First-principles data

Formula	Space group	System	lab value	Theory	Result
HgTl6	No. 148	-	-	r²SCAN	mass per unit volume 11.49 g/cm³; ΔE vs. competing phases 12 meV/atom; atomisation energy per atom 1.85 eV per atom; N(E_F) 0.49 per eV per atom
GaLuPd	No. 62	-	-	r2SCAN+rVV10	mass per unit volume 10.58 g/cm³; ΔE vs. competing phases -51 meV/atom; atomisation energy per atom 4.95 eV per atom; N(E_F) 0.49 per eV per atom
Pd2RhTe2	Ibam	-	-	r2SCAN+rVV10	mass per unit volume 9.88 g/cm³; ΔE vs. competing phases -21 meV/atom; atomisation energy per atom 4.34 eV per atom; N(E_F) 0.33 per eV per atom
Ga8Se	No. 139	-	-	PBEsol	mass per unit volume 6.35 g/cm³; ΔE vs. competing phases 142 meV/atom; N(E_F) 0.40 per eV per atom
α-Al11La3	-	-	-	r²SCAN	mass per unit volume 4.03 g/cm³; ΔE vs. competing phases -2 meV/atom; atomisation energy per atom 4.08 eV per atom; N(E_F) 0.25 per eV per atom
CLaO	No. 12	-	-	r2SCAN+rVV10	mass per unit volume 5.41 g/cm³; ΔE vs. competing phases 50 meV/atom; atomisation energy per atom 7.07 eV per atom
zircon-type O4VY	-	-	density 4.22 g/cm³ (298 K)	r2SCAN+rVV10	mass per unit volume 4.28 g/cm³; ΔE vs. competing phases -192 meV/atom; atomisation energy per atom 6.78 eV per atom
Cl5NSc4	No. 12	-	-	vdW-DF3-opt2	mass per unit volume 3.31 g/cm³; ΔE vs. competing phases -8 meV/atom; N(E_F) 0.15 per eV per atom
Se3Sr4	No. 166	-	-	PBEsol	mass per unit volume 4.16 g/cm³; ΔE vs. competing phases 42 meV/atom; N(E_F) 0.32 per eV per atom
ScMg2Al	P4mm	-	-	r²SCAN	mass per unit volume 2.40 g/cm³; ΔE vs. competing phases 98 meV/atom; atomisation energy per atom 2.90 eV per atom; N(E_F) 0.33 per eV per atom
Ba2CuPd	No. 160	-	-	r2SCAN+rVV10	mass per unit volume 5.11 g/cm³; ΔE vs. competing phases 14 meV/atom; atomisation energy per atom 3.55 eV per atom; N(E_F) 0.96 per eV per atom
K2O4S	No. 11	spin-unpolarized	K2O4S (α): density 2.66 g/cm³ (293 K)	r2SCAN+rVV10	mass per unit volume 2.55 g/cm³; atomisation energy per atom 4.38 eV per atom
CdCu2S4Si	No. 31	-	density 4.258 g/cm³ (wurtz-stannite, 300 K, X-ray)	r2SCAN+rVV10	mass per unit volume 4.35 g/cm³; ΔE vs. competing phases -16 meV/atom; atomisation energy per atom 3.98 eV per atom
Hf2K2S5	No. 12	-	-	r2SCAN+rVV10	mass per unit volume 4.41 g/cm³; ΔE vs. competing phases 9 meV/atom; atomisation energy per atom 5.17 eV per atom
AgZn2GaTe4	Cm	-	-	r2SCAN+rVV10	mass per unit volume 5.82 g/cm³; ΔE vs. competing phases 39 meV/atom; atomisation energy per atom 2.83 eV per atom
N2ScZr2	No. 71	-	-	r²SCAN	mass per unit volume 5.84 g/cm³; ΔE vs. competing phases 106 meV/atom; atomisation energy per atom 6.59 eV per atom; N(E_F) 0.57 per eV per atom